Simulation summary

The band of the rock of CH3 bonded to Si (the highest in wavenumber of 3 such; 3 modes per cell) at the reacting site after the step N-H* + SiMe3(NMe2) → N-SiMe3* + HNMe2 on (NH<sub>2</sub> + H)/Si(100)-(2×1) with one pair on every dimer and all pairs oriented alike along the row (supercell cross-section 1.2 nm²) was studied in r²SCAN+rVV10 (remark: not checked against measurements; this method's intensities are noisy on Si and Ge, and weak ones by twofold or more; the product may have lower forms), where its infrared intensity I<sub>⊥</sub> (per cell, field perpendicular to the surface plane) equals 38 km/mol.
The band of the symmetric C-H stretch of CH3 bonded to N (2 modes per cell) at the reacting site after the step N-H* + Hf(NEtMe)4 → N-Hf(NEtMe)3* + HNEtMe on alpha-cristobalite SiO<sub>2</sub> (101) surface carrying 4.9 × 10¹⁴ NH<sub>2</sub>/cm² (supercell cross-section 1.6 nm²) was studied in GGA-PBEsol (remark: not checked against measurements; one of several forms of this termination; the product may have lower forms), where its infrared intensity I<sub>⊥</sub> (per cell, field perpendicular to the surface plane) equals 100 km/mol.